Calculated properties

Q: What does r²SCAN give for aluminum chloride (Fddd, no. 70)?
A: The crystallographic density D$_{x}$ is 2.48 g cm⁻³, the ΔE vs. competing phases is 8 meV/atom and the E$_{coh}$ is 3.65 eV per atom.
In the lab, AlCl3 (C2/m) shows a cohesive energy of 3.6161 eV per atom (298 K, standard enthalpy of atomisation). In the lab, AlCl3 (CrCl3 type) shows a density of 2.4 g/cm³ (298 K).

Q: What does r²SCAN give for intermetallic ScZr (P$\bar{6}$m2, no. 187)?
A: The crystallographic density D$_{x}$ is 4.72 g cm⁻³, the ΔE vs. competing phases is 37 meV/atom, the E$_{coh}$ is 4.83 eV per atom and the N(E$_{F}$) is 1.26 per eV per atom.

Q: What does r²SCAN give for M-YTaO4 (C2/c)?
A: The crystallographic density D$_{x}$ is 7.54 g cm⁻³, the ΔE vs. competing phases is -62 meV/atom and the E$_{coh}$ is 7.47 eV per atom.
Experiment gives YTaO4 (phase not stated) a density of 7.5 g/cm³ (Nb-activated phosphor).

Task: estimate the r²SCAN result for SiO2 (Pm).
Answer: crystallographic density D$_{x}$ 2.20 g cm⁻³, ΔE vs. competing phases 8 meV/atom and E$_{coh}$ 6.46 eV per atom
When SiO2 (amorphous, fused quartz fiber) is measured, the density is 2.2 g/cm³. When SiO2 (phase not stated) is measured, the cohesive energy is 1864.9 kJ/mol (298 K).

Q: What does r2SCAN+rVV10 give for InGa3S4 (Pnma)?
A: The crystallographic density D$_{x}$ is 4.17 g cm⁻³, the ΔE vs. competing phases is 21 meV/atom and the E$_{coh}$ is 3.74 eV per atom.

Task: estimate the r²SCAN result for RaPbF$_{6}$ (radium lead fluoride) (R$\bar{3}$, no. 148).
Answer: crystallographic density D$_{x}$ 7.14 g cm⁻³, ΔE vs. competing phases -78 meV/atom and E$_{coh}$ 4.14 eV per atom

Q: What does GGA-PBEsol give for Ti2TaMoC4 (P2/m)?
A: The crystallographic density D$_{x}$ is 8.56 g cm⁻³, the ΔE vs. competing phases is 62 meV/atom and the N(E$_{F}$) is 0.35 per eV per atom.

Task: estimate the r²SCAN result for CsRb$_{2}$Ca$_{2}$VMo$_{2}$O$_{12}$ (C2/c, no. 15).
Answer: crystallographic density D$_{x}$ 3.56 g cm⁻³ and E$_{coh}$ 5.41 eV per atom

Task: estimate the r²SCAN result for Zn$_{2}$HfSnN$_{4}$ (zinc hafnium tin nitride) (Pc, no. 7).
Answer: crystallographic density D$_{x}$ 7.47 g cm⁻³, ΔE vs. competing phases 45 meV/atom and E$_{coh}$ 4.55 eV per atom

Q: What does r²SCAN give for KNaBa$_{2}$Mg$_{2}$Ga$_{2}$Se$_{8}$ (P$\bar{4}$, no. 81)?
A: The crystallographic density D$_{x}$ is 4.23 g cm⁻³, the ΔE vs. competing phases is 48 meV/atom and the E$_{coh}$ is 3.68 eV per atom.

Task: estimate the r2SCAN+rVV10 result for AgCuAl$_{2}$Te$_{4}$ (silver copper aluminum telluride) (I$\bar{4}$, no. 82).
Answer: crystallographic density D$_{x}$ 5.34 g cm⁻³, ΔE vs. competing phases 7 meV/atom and E$_{coh}$ 3.49 eV per atom

Task: estimate the r²SCAN result for intermetallic Li$_{2}$La$_{2}$Pr$_{4}$Ga (Amm2, no. 38).
Answer: crystallographic density D$_{x}$ 5.30 g cm⁻³, ΔE vs. competing phases 109 meV/atom and N(E$_{F}$) 0.91 per eV per atom

Q: What does r²SCAN give for KBaPb$_{2}$Hf$_{2}$TiTaS$_{12}$ (Pm, no. 6)?
A: The crystallographic density D$_{x}$ is 5.51 g cm⁻³, the ΔE vs. competing phases is 34 meV/atom and the E$_{coh}$ is 4.94 eV per atom.

Q: What does r2SCAN+rVV10 give for Ti2Co2SnTe (P-4m2)?
A: The crystallographic density D$_{x}$ is 7.66 g cm⁻³, the ΔE vs. competing phases is -17 meV/atom and the E$_{coh}$ is 4.86 eV per atom.

Task: estimate the r²SCAN result for LiLu2AgMg8S12 (P2/m).
Answer: crystallographic density D$_{x}$ 3.89 g cm⁻³ and E$_{coh}$ 4.27 eV per atom

Q: What does r²SCAN give for CsB$_{2}$PO$_{6}$ (C2/c, no. 15)?
A: The crystallographic density D$_{x}$ is 3.26 g cm⁻³, the ΔE vs. competing phases is 13 meV/atom and the E$_{coh}$ is 5.86 eV per atom.

Task: estimate the r²SCAN result for CaMg$_{2}$Sb$_{2}$ (calcium magnesium antimonide) (P$\bar{3}$m1, no. 164).
Answer: crystallographic density D$_{x}$ 3.88 g cm⁻³, ΔE vs. competing phases -98 meV/atom and E$_{coh}$ 3.01 eV per atom
As measured, CaMg2Sb2 (P-3m1) has a density of 3.95 g/cm³ (Al2CaSi2 type, direct density measurement).

Q: What does r²SCAN give for Li$_{3}$Pd$_{4}$Be$_{16}$Si (lithium palladium beryllium silicide) (P$\bar{4}$3m, no. 215)?
A: The crystallographic density D$_{x}$ is 4.52 g cm⁻³, the ΔE vs. competing phases is 36 meV/atom, the E$_{coh}$ is 3.92 eV per atom and the N(E$_{F}$) is 0.15 per eV per atom.

Task: estimate the r2SCAN+U result for CaV$_{4}$O$_{9}$ (calcium vanadium oxide) (P4/n, no. 85).
Answer: crystallographic density D$_{x}$ 3.73 g cm⁻³ and ΔE vs. competing phases 8 meV/atom

Q: What does r²SCAN give for Nb$_{2}$CH (R$\bar{3}$m, no. 166)?
A: The crystallographic density D$_{x}$ is 7.67 g cm⁻³, the ΔE vs. competing phases is 29 meV/atom, the E$_{coh}$ is 6.24 eV per atom and the N(E$_{F}$) is 0.38 per eV per atom.

Task: estimate the r²SCAN result for KAsP$_{2}$O$_{7}$ (P2$_{1}$/c, no. 14).
Answer: crystallographic density D$_{x}$ 2.95 g cm⁻³, ΔE vs. competing phases 27 meV/atom and E$_{coh}$ 4.87 eV per atom

Q: What does r²SCAN give for LaSiP2F (Pca21)?
A: The crystallographic density D$_{x}$ is 4.22 g cm⁻³, the ΔE vs. competing phases is -17 meV/atom and the E$_{coh}$ is 5.05 eV per atom.

Task: estimate the r2SCAN+rVV10 result for zinc indium sulfide (R3m, no. 160).
Answer: crystallographic density D$_{x}$ 4.42 g cm⁻³, ΔE vs. competing phases 78 meV/atom and E$_{coh}$ 3.51 eV per atom
Experiment gives ZnIn2S4 ((III)a layered polytype, R3m) a density of 4.38 g/cm³.

Task: estimate the r²SCAN result for RuAlB (Cmcm).
Answer: crystallographic density D$_{x}$ 6.98 g cm⁻³, ΔE vs. competing phases 276 meV/atom, E$_{coh}$ 5.62 eV per atom and N(E$_{F}$) 0.45 per eV per atom

Task: estimate the r²SCAN result for Mg$_{2}$Zr$_{2}$(TeO$_{6}$)(BO$_{3}$)$_{2}$ (C2, no. 5).
Answer: crystallographic density D$_{x}$ 4.68 g cm⁻³, ΔE vs. competing phases 19 meV/atom and E$_{coh}$ 6.09 eV per atom

Q: What does r²SCAN give for mercuric chloride (Pnnm, no. 58)?
A: The crystallographic density D$_{x}$ is 5.29 g cm⁻³, the ΔE vs. competing phases is -88 meV/atom and the E$_{coh}$ is 1.81 eV per atom.
In experiments on HgCl2 (Pnma), the density is 5.44 g/cm³ (293 to 298 K) and the cohesive energy is 1.84 eV per atom (heats of formation).

Q: What does r²SCAN give for intermetallic RaAu (Pm$\bar{3}$m, no. 221)?
A: The crystallographic density D$_{x}$ is 10.18 g cm⁻³, the E$_{coh}$ is 3.10 eV per atom and the N(E$_{F}$) is 0.88 per eV per atom.

Task: estimate the r2SCAN+U result for Na$_{6}$NiO$_{4}$ (sodium nickel oxide) (Cc, no. 9).
Answer: crystallographic density D$_{x}$ 3.03 g cm⁻³ and ΔE vs. competing phases 22 meV/atom

Q: What does r2SCAN+rVV10 give for LiSnBi$_{2}$Sb (lithium tin bismuth antimonide) (R$\bar{3}$m, no. 166)?
A: The crystallographic density D$_{x}$ is 7.40 g cm⁻³, the ΔE vs. competing phases is 24 meV/atom, the E$_{coh}$ is 2.77 eV per atom and the N(E$_{F}$) is 0.063 per eV per atom.

Task: estimate the optB86b-vdW result for InSbSeS$_{2}$ (P3m1, no. 156).
Answer: crystallographic density D$_{x}$ 5.11 g cm⁻³ and ΔE vs. competing phases 40 meV/atom

Q: What does r²SCAN give for HfTiMoC$_{3}$ (hafnium titanium molybdenum carbide) (P$\bar{3}$m1, no. 164)?
A: The crystallographic density D$_{x}$ is 9.13 g cm⁻³, the ΔE vs. competing phases is 31 meV/atom, the E$_{coh}$ is 7.34 eV per atom and the N(E$_{F}$) is 0.03 per eV per atom.

Q: What does r²SCAN give for KMnSe$_{2}$ (potassium manganese selenide) (R$\bar{3}$m, no. 166)?
A: The crystallographic density D$_{x}$ is 4.29 g cm⁻³, the E$_{coh}$ is 3.31 eV per atom and the N(E$_{F}$) is 0.262 per eV per atom.